Q: What does PBE+D3(BJ) give for BiNbTe3Se (space group Pmn21, #31)?
A: The mean distance from Se to its nearest neighbour is 2.610 Å.

Q: What does PBE+D3(BJ) give for NbSeSBr2 (space group Cm, #8)?
A: The mean distance from Se to its nearest neighbour is 2.169 Å and the mean distance from S to its nearest neighbour is 2.169 Å.

Task: estimate the rev-vdW-DF2 result for PbGe3SSe3 (space group Pm, #6).
Answer: mean distance from Se to its nearest neighbour 2.585 Å

Q: What does PBE give for BaSe2 (space group C2/c, #15)?
A: The mean distance from Se to its nearest neighbour is 2.455 Å.

Task: estimate the r²SCAN result for Tl3AsSeS2 (space group Cm, #8).
Answer: mean distance from Se to its nearest neighbour 2.420 Å and mean distance from S to its nearest neighbour 2.248 Å

Q: What does PBE give for Tl3NSe2S (space group Cm, #8)?
A: The mean distance from Se to its nearest neighbour is 1.967 Å and the mean distance from S to its nearest neighbour is 1.737 Å.

Q: What does PBE+D3(BJ) give for Se7S (space group Cm)?
A: The mean distance from Se to its nearest neighbour is 2.435 Å and the mean distance from S to its nearest neighbour is 2.303 Å.

Q: What does PBE give for Be4Zn6SeS3Te6 (space group Pm, #6)?
A: The mean distance from Se to its nearest neighbour is 2.215 Å and the mean distance from S to its nearest neighbour is 2.082 Å.

Q: What does r²SCAN+D3(BJ) give for Sb8S6TeSe5 (space group Pm, #6)?
A: The mean distance from Se to its nearest neighbour is 2.660 Å and the mean distance from Te to its nearest neighbour is 2.817 Å.